Computed values

r²SCAN on HSE06 geometries run on 4H-SiC (space group P63mc), F on C's site next to a vacancy of Si, 4H polytype, charge +1, spin 1, on the hexagonal site of Si and the quasi-cubic site of C, about Cs symmetry, nucleus: C with 3 Si at 1.83 Å, with the most spin, mean of 3 alike (remark: in a test radical the isotropic part was over 25% off the all-electron value) finished: A_iso(¹³C) = 84.1 MHz, dipolar ¹³C hyperfine coupling constant T (A∥ = a_iso + 2T) = 23.8 MHz